Computed values

Calculations on the recoil ejection of F from the surface of initially bare TiN(100), then modified (N replaced by 3 F: 2.8 per nm²) (kick along the outward normal to the F atom, which has 4 F-Ti bonds to the surface and lies 2.13 Å below the highest atom, 0.71 nm² cell at 0 K, one trajectory after a recoil of 7.93 eV) with r2SCAN molecular dynamics (remark: the fragment may still share charge with the slab where its flight was stopped) yield a force on F at 6.05 fs (positive back toward the surface) of 1.11 eV/Å, a force on F at 12.34 fs (positive back toward the surface) of 2.27 eV/Å, a force on F at 17.98 fs (positive back toward the surface) of 2.71 eV/Å, a force on F at 25.53 fs (positive back toward the surface) of 2.30 eV/Å, a force on F at 34.14 fs (positive back toward the surface) of 1.67 eV/Å and a force on F at 43.79 fs (positive back toward the surface) of 1.18 eV/Å.
With r2SCAN molecular dynamics, we obtain for the recoil ejection of F from the surface of α-Al2O3(0001) after fluorination, with 15.3 bridging F per nm² (one run with a 9.549 eV kick on the outermost F, 2-fold F-Al bonded to the surface, 25° from the outward normal at a random open azimuth, 1.37 nm² surface cell at 0 K) a force on F at 6.6 fs (positive back toward the surface) of 3.74 eV/Å, a force on F at 13.12 fs (positive back toward the surface) of 3.27 eV/Å, a force on F at 20.9 fs (positive back toward the surface) of 2.33 eV/Å, a force on F at 30.24 fs (positive back toward the surface) of 1.71 eV/Å, a force on F at 41.29 fs (positive back toward the surface) of 0.93 eV/Å and a force on F at 53.9 fs (positive back toward the surface) of 0.47 eV/Å.